Computed values

| compound | symmetry | system | theory | remark | result | experimental value |
|---|---|---|---|---|---|---|
| MoReSe4 | P-6m2 | at 2 GPa | r2SCAN+rVV10 | - | DOS near E_F (about ±0.2 eV) 0.493 states/eV per atom | - |
| CoFe | Pm-3m | - | WC | - | net spin moment 2.20 μ_B/atom | saturation moment per atom = 2.35 μB (CsCl type (B2), atomically ordered) |
| SnSi2O6 | C2 | -2.25% biaxial strain in the (001) plane, other dimensions held | PBEsol | - | electron band mass 0.54 m_0 | - |
| Na2TiO3 | C2/c | - | PET-OMAD-S (machine-learned potential) | - | volume per atom 11.0 A^3/atom | - |
| Al2NCl | - | two-dimensional structure | PBE | - | electron band mass 0.70 m_0 | - |
| TiWRu2 | P4/mmm | -4.5% biaxial strain in the (001) plane, other dimensions held | MACE-MPA-0 (machine-learned potential) | - | strain energy 129.3 meV atom⁻¹; mean in-plane normal stress in the tension-positive convention -36.32 GPa | - |
| Cs2SbNbO6 | P4/mmm | - | PBEsol | - | lowest zone-center optical phonon frequency (negative if imaginary) -331.6 cm-1 | - |
| Sc3GaAl2N6 | P3m1 | - | PET-OMat-S (machine-learned potential) | - | K_0 154 GPa | - |
| wurtzite BeS | - | - | PBEsol | - | static dielectric constant ε_0 7.2 | - |
| Sr2TiSnO6 | P4/mmm | on the lattice of Ba2TiSnO6 | LAK | - | computed direct gap E_g,dir 2.827 eV | - |
| HfVSe4 | P-3m1 | +1% biaxial strain in the (0001) plane | PBE+D3(BJ) | - | unit-cell parameter a 3.593 Å; unit-cell edge length c 23.42 Å; ρ 6.916 g/cc; average nearest-neighbor distance 2.586 Å; shortest Hf–neighbor distance in the first coordination shell 2.643 Å; longest Hf bond length in the first coordination shell 2.644 Å | - |
| WMo | Cmmm | -0.75% biaxial strain in the (010) plane | PW91 | - | volume per atom 15.8 A^3/atom | - |
| Co2NiSi6 | P-3m1 | -1.2% biaxial strain in the (0001) plane | GFN1-xTB (tight binding) | - | volume per atom 13.8 A^3/atom | - |
| NiSi | Pmmn | +2.4% uniaxial strain along [010] | RPBE | - | computed band gap E_g 0.00 eV | unstrained NiSi (Pnma): band gap = 0 eV (metallic, no gap) |
| InB5N4P2 | Cm | - | MACE-MPA-0 (machine-learned potential) | doubtful: it includes the strain energy of another functional's geometry | enthalpy of formation -0.25 eV per atom | - |
| dhcp Al | P63/mmc | +1.5% shear strain between [1-100] and [11-20] | PBE | - | DOS near E_F (about ±0.2 eV) 0.406 states/eV per atom; Fermi-surface average of v_F 12.98 10⁵ m/s; strain energy 0.279 meV atom⁻¹; shear stress 0.367 GPa | - |